DFT results

Task: estimate the an optimally tuned hybrid (PBE-based) result for KNa2CuO2 [No. 107].
Answer: tuned fraction of short-range exact exchange 26.4 % and Wannier spread Ω of the orbital used for tuning 2.44 Å²

Q: What does an optimally tuned hybrid (PBE-based) give for Ca3SbN [Pm-3m]?
A: The tuned fraction of short-range exact exchange is 19.4 % and the Wannier spread Ω of the orbital used for tuning is 1.83 Å².

Task: estimate the an optimally tuned hybrid (PBE-based) result for cinnabar (HgS) [No. 154].
Answer: tuned fraction of short-range exact exchange 23.4 % and Wannier spread Ω of the orbital used for tuning 3.16 Å²

Q: What does an optimally tuned hybrid (PBE-based) give for CuInSiS4 [I-4]?
A: The tuned fraction of short-range exact exchange is 26.4 % and the Wannier spread Ω of the orbital used for tuning is 0.66 Å².